DFT results

monoclinic (P21/c) HfO2 with Ba on 6.25% of the cation sites and compensating vacancies on 3.12% of the O sites, clamped to the polar phase's (001) plane at -2% biaxial strain, in its own lowest orientation, one quasi-random Hf30Ba2O62 cell by r2SCAN+rVV10 (remark: the monoclinic phase is strongly distorted) => Bader charge of Ba (average) 1.54 e, Bader charge of Hf (average) 2.71 e, Bader charge of O (average) -1.36 e